Simulation summary

| Crystal | Symmetry | Method | Result |
|---|---|---|---|
| Rb2Ni3S4 | P63/mmc | PBE | energy relative to competing phases -119 meV atom⁻¹ |
| ZrNiGe | P63mc | PBE | energy relative to competing phases 33 meV atom⁻¹ |
| YO(OH) | Pmn21 | r²SCAN+rVV10 | energy relative to competing phases 44 meV atom⁻¹ |
| orthorhombic CsPbBr3 | - | r²SCAN+rVV10 | energy relative to competing phases 34 meV atom⁻¹ |
| RbTaMoO6 | Ima2 | r2SCAN | energy relative to competing phases -10 meV atom⁻¹ |
| LiBeN | P21/c | PBE | energy relative to competing phases -114 meV atom⁻¹ |
| CrVTe2I | Pnma | r²SCAN+rVV10 | energy relative to competing phases 34 meV atom⁻¹ |
| CsAg2F5 | C2/c | r2SCAN | energy relative to competing phases 34 meV atom⁻¹ |
| Lu4O5S | C2/c | r2SCAN | energy relative to competing phases 102 meV atom⁻¹ |
| Pd2TeO6 | P312 | r2SCAN | energy relative to competing phases 6 meV atom⁻¹ |
| Na2La2SnSe5 | C2/m | r²SCAN+rVV10 | energy relative to competing phases 15 meV atom⁻¹ |
| FeTcF7 | P-1 | r²SCAN+U | energy relative to competing phases 75 meV atom⁻¹ |
| NaVWO6 | P-3 | r2SCAN | energy relative to competing phases 38 meV atom⁻¹ |
| HgO | I41/acd | r²SCAN+rVV10 | energy relative to competing phases 126 meV atom⁻¹ |
| Rb3Mn2Pd2F12 | Pmm2 | r²SCAN+U | energy relative to competing phases 38 meV atom⁻¹ |
| Fe2CoNi | Fm-3m | r2SCAN | energy relative to competing phases 90 meV atom⁻¹; density of states at the Fermi energy 1.29 per eV per atom |
| AlV2S4 | I41md | r2SCAN | energy relative to competing phases 1 meV atom⁻¹ |
| Li4SnS4 | C2/c | r2SCAN | energy relative to competing phases 66 meV atom⁻¹ |
| PaNTe | P4/nmm | PBE | energy relative to competing phases -246 meV atom⁻¹ |
| La2Ir3Si2 | Amm2 | PBE | energy relative to competing phases 39 meV atom⁻¹ |
| GdBrCl | R3m | r²SCAN+rVV10 | energy relative to competing phases 4 meV atom⁻¹ |
| YIr2P2 | C2 | r2SCAN | energy relative to competing phases 38 meV atom⁻¹; density of states at the Fermi energy 0.32 per eV per atom |
| HfIrSn | F-43m | r2SCAN | energy relative to competing phases -32 meV atom⁻¹; density of states at the Fermi energy 1.18 per eV per atom |
| NaOsO3 | R-3 | r2SCAN | energy relative to competing phases 26 meV atom⁻¹ |
| FeV2Se4 | I41md | r²SCAN+rVV10 | energy relative to competing phases 57 meV atom⁻¹ |
| AgHgSbSe2S | Cmc21 | r²SCAN+rVV10 | energy relative to competing phases 68 meV atom⁻¹ |
| TlReOCl5 | Cc | r²SCAN+rVV10 | energy relative to competing phases 21 meV atom⁻¹ |
| KPF6 | Cmc21 | r2SCAN | energy relative to competing phases 10 meV atom⁻¹ |
| AgBiSnSe3 | C2/m | r²SCAN+rVV10 | energy relative to competing phases 28 meV atom⁻¹ |
| Zr2NiAs | P21/m | r2SCAN | energy relative to competing phases -15 meV atom⁻¹ |
| Mn2O3 | C2/c | r²SCAN+U+rVV10 | energy relative to competing phases 32 meV atom⁻¹ |
| Pr4Lu2O9 | C2/m | r2SCAN | energy relative to competing phases 21 meV atom⁻¹ |